{"compound": "IScSe2Sn", "space_group": "I-4m2, no. 119", "system": "tin-site aluminum (Al_Sn), 1 in 5", "method": "PBE", "remark": "doubtful", "substitutional energy [eV]": 0.07}
{"compound": "TaWS4", "space_group": "P-6m2", "system": "V substituting for Ta, under +1% of biaxial strain in the (0001) plane, 1 in 4", "method": "PET-OMat-S (machine-learned potential)", "remark": "doubtful: it includes the strain energy of another functional's geometry", "substitutional energy [eV]": 0.51}
{"compound": "GaInO6Sc2", "space_group": "Cm, no. 8", "system": "oxygen-site nitrogen (N_O) (next to 1 Ga), 1 in 18", "method": "PBE", "remark": "doubtful", "substitutional energy [eV]": 5.05}
{"compound": "CdMgO6Sn2", "space_group": "R3, no. 146", "system": "cadmium-site zinc (Zn_Cd), 1 in 4", "method": "PBEsol", "substitutional energy [eV]": -0.37}
{"compound": "zinc-blende gallium arsenide", "system": "arsenic-site germanium (Ge_As), 1 in 16", "method": "PBEsol", "remark": "doubtful", "substitutional energy [eV]": 1.05}
{"compound": "BiBr2SbSe2", "space_group": "P21/m, no. 11", "system": "selenium-site sulfur (S_Se) (next to 3 Sb), 1 in 8", "method": "r2SCAN+D3(BJ)", "remark": "doubtful: it includes the strain energy of another functional's geometry", "substitutional energy [eV]": -0.13}
{"compound": "N3PTi", "space_group": "Amm2, no. 38", "system": "nitrogen-site carbon (C_N) (next to 1 P), 1 in 18", "method": "r2SCAN", "remark": "doubtful: it includes the strain energy of another functional's geometry", "substitutional energy [eV]": 3.63}
{"compound": "CdI2-type zirconium ditelluride", "system": "tellurium-site antimony (Sb_Te), 1 in 18", "method": "PBE+D3(BJ)", "substitutional energy [eV]": 1.17}